Computed values

| Formula | Space group | System | Method | Remark | Result |
|---|---|---|---|---|---|
| CsTa2WTe2S4 | Amm2 | - | r²SCAN | - | magnetization M 0.00 Bohr magnetons per atom |
| Gd2Bi4O9 | Ibam | - | HSE06 | - | calculated electronic band gap 2.69 eV |
| NaLiTlMgSbSe4 | #186 | (10-12) surface | r2SCAN+rVV10 | - | surface energy 0.50 J/m² |
| Cs2MgGeTe2Se2 | #15 | - | HSE06+D3 | - | cell volume per atom 35.4 Å³ per atom |
| Tm6YP3S6 | #162 | - | r²SCAN | - | G 45 GPa; Young's modulus 111 GPa |
| Ni4MnRe2As4TeO26 | #143 | (0001) surface | r2SCAN+U+rVV10 | - | ionization potential (semilocal DFT) 9.24 eV; E_vac − E_CBM (semilocal DFT) 6.73 eV |
| NiAu7In | #8 | - | r²SCAN | - | cell volume per atom 17.1 Å³ per atom |
| Rb3Mg2Cl7 | #139 | - | r2SCAN+rVV10 | - | formation enthalpy -2.31 eV atom⁻¹ |
| PdRuIr2Te8 | #11 | (20-1) surface | r2SCAN+rVV10 | perhaps lowered by a distortion | surface energy 0.84 J/m² |
| Hg2Zn2TeSe3 | #5 | - | HSE06 | - | calculated minimum vertical gap between the valence and conduction bands 0.93 eV; calculated band gap with SOC 0.78 eV |
| Ti8C7 | #212 | - | r²SCAN | - | G 177 GPa; Young's modulus 421 GPa |
| Cs2Rb3Ti8O18 | #6 | - | r²SCAN | the magnetic order is undecided | maximum on-site magnetic moment 0.19 Bohr magnetons; J_s 0.03 T; absolute value of the spin polarization at E_F 87 %; energy change from FM to the most stable non-FM ordering -1 meV per magnetic atom |
| Tm2O2Te | I4/mmm | - | r²SCAN | - | K_0 93 GPa |
| SrPb2TeSe2 | #164 | - | r2SCAN+rVV10 | - | hydrogenic donor ionization energy E_D 1.8 meV; hydrogenic donor radius 87.5 angstrom; static permittivity ε_s in the screened Coulomb potential of a point charge 46.8 |
| K7AsS2 | #139 | - | HSE06+D3 | - | cell volume per atom 30.9 Å³ per atom |
| TlIn2O3(OH)3 | #62 | - | HSE06+D3 | - | magnetization M 0.00 Bohr magnetons per atom |
| Pd8Be7Zn | #221 | - | r²SCAN | - | magnetization M 0.00 Bohr magnetons per atom |
| Cs2AgYCl6 | #225 | - | r2SCAN+rVV10 | - | theoretical density 3.74 g/cm3; decomposition energy (negative if stable) -17 meV atom⁻¹; atomization energy per atom 3.93 eV atom⁻¹ |
| double perovskite LiLa2RuO6 | - | (11-3) surface | r²SCAN | - | surface energy 1.16 J/m² |
| cuprous nitrate | #167 | (11-20) surface | r²SCAN | - | surface energy 0.36 J/m² |
| Ca3Al2Hf2SiO12 | I41/acd | - | r²SCAN | - | formation enthalpy -3.50 eV atom⁻¹ |
| stannic oxide | #150 | - | a learned potential, on slabs that it relaxed and DFT didn't | - | area-weighted surface energy of the Wulff shape (MLIP-relaxed slabs, no DFT relaxation) 1.68 J/m²; percentage area of the dominant form in the equilibrium habit, from slabs optimised with a machine-learned interatomic potential and not DFT 46 %; flatness of the Wulff construction from slabs optimized with a machine-learned interatomic potential and not with DFT 1.05; equilibrium crystal shape (ECS) elongation from MLFF-relaxed slabs without DFT relaxation 1; Wulff particle sphericity Ψ (surface slabs relaxed by a machine-learning force field, not DFT) 0.96 |
| carbon dioxide | #62 | - | r2SCAN+rVV10 | - | E_ST (hole) 0.23 eV; depth of the hole polaron level 0.85 eV |
| ZrAl4C4 | #164 | - | r²SCAN | - | cell volume per atom 11.8 Å³ per atom |